Task: estimate the DFT (PBEsol) result for the band of the symmetric C-H stretch of CH3 bonded to C (one mode per cell) at the reacting site after the step O-H* + Ru(EtCp)(dmpd) → O-Ru(EtCp)* + Hdmpd (dmpd = 2,4-dimethylpentadienyl) on hydroxylated α-cristobalite SiO2(101) (single silanols, 4.9 OH/nm²) (1.6 nm² supercell) (remark: not checked against measurements; the product may have lower forms; rough, from few k-points).
Answer: in-plane IR intensity per cell (x + y) 22 km/mol

Task: estimate the r2SCAN+rVV10 result for the band of the scissor of NH2 bonded to Si (4 modes per cell) on 2×1-reconstructed (100) face of silicon with each row consisting of identically oriented NH2–Si–Si–H dimers (1.2 nm² supercell) (remark: not checked against measurements; this method's intensities are noisy on Si and Ge, and weak ones by twofold or more).
Answer: out-of-plane IR intensity per cell 46 km/mol